Computed values

Feᵢ in zinc-blende GaAs (F4̄3m) (charge +1, spin 3/2, about C3v symmetry, nucleus: As with 4 Ga at 2.47 to 2.49 Å and 1 Fe at 2.88 Å, 2.88 Å from the atom with the most spin, mean of 3 alike) was studied in r2SCAN on HSE06 geometries (remark: the isotropic part lacks core polarization; in a test radical the isotropic part was over 25% off the all-electron value), where its isotropic ⁷⁵As hyperfine coupling a equals 24.2 MHz and its axial ⁷⁵As hyperfine coupling b (A∥ = a + 2b) equals -2.01 MHz.